Within DFT (PBE), a 2D form of ZrVS4 is found to have a net moment of 0.17 μB per atom. The (110) surface of K2MgMnF6 in C2/m (6.2 Å film) was studied in DFT (PBE), where its net moment equals 0.50 μB per atom. V2Pt5NiSi8 in Pm was studied in DFT (PBEsol), where its net moment equals 0.06 μB per atom. Within DFT (PBEsol), a Cu3Au-type PtNi3(111) slab (6.3 Å thick film) (remark: doubtful) is found to have a net moment of 0.69 μB per atom. Within DFT (PBEsol), PtVSi in P63/mmc is found to have a net moment of 0.14 μB per atom. The (001) surface of FeRu in Fd-3m (7.3 Å film) was studied in DFT (PBEsol) (remark: not the ground state), where its net moment equals 0.97 μB per atom. Within DFT-LDA, a Heusler Ni2MnIn(110) slab (8.6 Å thick film) is found to have a net moment of 1.05 μB per atom. Within revPBE, the (001) surface of fcc Fe in Fm-3m (3.5 Å film) (remark: not the ground state) is found to have a net moment of 2.81 μB per atom. Within DFT (r2SCAN), a 2D form of Zr2V2S3Se5 is found to have a net moment of 0.18 μB per atom. Within DFT (PBE), a PdNi(001) slab in Pmmn (21.6 Å thick film) is found to have a net moment of 0.55 μB per atom. A (001) surface slab of WMo2Si6 (approximately 10 Å in thickness, {100}-oriented in the parent tetragonal frame, titanium in place of the outermost molybdenum) was studied in DFT (PBE), where its net moment equals 0.02 μB per atom. Within DFT (PBEsol), a (111) surface slab of Fe3Ge (roughly 8 angstroms thick) is found to have a net moment of 1.66 μB per atom. Within DFT (PBE), the (0001) surface of VAlO3 in R-3 (18.2 Å film) is found to have a net moment of 0.40 μB per atom. Within DFT (PBEsol), the (110) surface plane of manganese aluminum (MnAl) in P4/mmm (15.5 Å thick film) is found to have a net moment of 1.17 μB per atom. Within optB88-vdW, TiBiAl2O6 in R3 is found to have a net moment of 0.10 μB per atom. Within DFT (PBEsol), Heusler TiCo2Sn is found to have a net moment of 0.50 μB per atom. In experiments on it, the saturation moment per atom is 0.5 μB (low temperature compared to Tc, SQUID magnetometry).